DFT results

- MoOF$_2$(ads) → MoF$_2$(ads) + O(ads) on the Mo(111) surface: r2SCAN+rVV10//rev-vdW-DF2 (remark: this method puts whole depositions too far uphill) reaction energy E$_{rxn}$, non-interacting separate adsorbates 0.18 eV
- RhCl(PF3)2(ads) → RhCl(PF3)(ads) + PF3(ads) on Rh(111): optB88-vdW//rev-vdW-DF2 (remark: this method puts whole depositions too far uphill) reaction energy E$_{rxn}$, non-interacting separate adsorbates -0.37 eV
- the reaction SiClCH3* → SiCH3* + Cl* on Ru(0001): rev-vdW-DF2 (remark: not checked against measurements) reaction energy E$_{rxn}$, non-interacting separate adsorbates -0.77 eV
- a-SiO$_2$ with a surface Si-CH$_3$ concentration of 4.1 × 10¹⁴ cm⁻², etch step (*O)2Si(CH3)2 + HF(g) + HF(g) → (*O)SiF(CH3)2 + *OH + HF(g) (HF breaking the Si-O back bond, with a second HF as the proton's relay), cleavage of the 1.65 Å bond of the Si initially coordinated by O at 1.64 and 1.65 Å and C at 1.84 and 1.85 Å, cell area 1.45 nm²: rev-vdW-DF2//r2SCAN+rVV10 (remark: not checked against measurements; may include the release of crowding strain; one patch of a glass that a learned potential made; one site of one small amorphous model) ΔE (separated reactants → separated products) -0.69 eV, reaction energy ΔE$_r$ (free reactants to adsorbed products, desorption excluded) -0.83 eV